[PBEsol + Boltzmann transport with electron-phonon scattering] Heusler Cu2ZrAl [Fm-3m, cubic] (remark: the same calculation in r2SCAN missed its lab check on Hall coefficients for a constant mean free path): ordinary Hall effect (OHE) coefficient at 295 K (weak field, negative for electrons) = -2.24 ×10⁻¹⁰ m³/C, Hall mobility limited by electron-phonon scattering at T = 295 K = 13 cm²/Vs